Task: estimate the r²SCAN+rVV10 result for the reaction Ru(PhEt)(Et-chd) → Ru(PhEt)* + Et-chd* (Ru(PhEt)(Et-chd) = (1-ethyl-1,4-cyclohexadiene)(ethylbenzene)ruthenium) at a full inhibitor layer of acetylacetone (enol) (bound by Hacac → C5H7O2* + ½ H2; 2.7 per nm²) on clean (111) facet of Cu (1.48 nm² of surface per supercell) (remark: a spectator ligand has slipped on or left its metal; an unconfirmed saddle; the inhibitors move aside, over an unknown barrier).
Answer: smallest of 4 reacting Ru–C interatomic distances at the saddle point 2.10 Å, largest of 4 reacting Ru–C interatomic distances at the saddle point 2.82 Å, length of the reacting Ru–Cu bond in the transition-state structure 2.52 Å and length of the reacting C–Cu bond in the transition-state structure 2.64 Å